Calculated properties

Within DFT-r2SCAN, tetragonal Sr5Cd4In [No. 123] is found to have a wavelength of the reflectance dip of 710 nm and a dip reflectance of 54 %.

Within DFT-r2SCAN, CaRhSb2 [P4/nmm] is found to have a wavelength of the reflectance dip of 420 nm and a dip reflectance of 38 %.

Within DFT-r2SCAN, hexagonal LaRhS [No. 187] is found to have a wavelength of the reflectance dip of 400 nm and a dip reflectance of 36 %.

Within DFT-r2SCAN, Mg6InGa2 [Immm] is found to have a wavelength of the reflectance dip of 630 nm and a dip reflectance of 75 %.

Within DFT-r2SCAN, tetragonal Ag4Zn3Ga [No. 123] is found to have a wavelength of the reflectance dip of 500 nm and a dip reflectance of 69 %.

Within DFT-r2SCAN, tetragonal Ti5FeRh4 [No. 123] is found to have a wavelength of the reflectance dip of 510 nm and a dip reflectance of 45 %.

hexagonal Sc3RuAl3Ge2 [No. 189] was studied in DFT-r2SCAN, where its wavelength of the reflectance dip equals 550 nm and its dip reflectance equals 44 %.

Within DFT-r2SCAN, Sc2VNi9 [P4/mmm] is found to have a wavelength of the reflectance dip of 690 nm and a dip reflectance of 60 %.